Q: What does PBEsol give for NbCrSr₂O₆ in C2/m (+3% uniaxial strain parallel to [010]) (remark: not the ground state)?
A: The volume is 12 Å³ per atom.

Task: estimate the HSE06 result for BiMn₃I₃ in Pm (keeping the Zn₃BiI₃ lattice).
Answer: largest spin moment on one atom 4.685 μB